Compound	Symmetry	Theory	Elastic constant C33 [GPa]	Elastic constant C44 [GPa]	Elastic constant C66 [GPa]
ZrSi2	Cmcm	OFR2	287	106	110
FeSiO3	Pbca	r2SCAN meta-GGA	128	53.9	56.6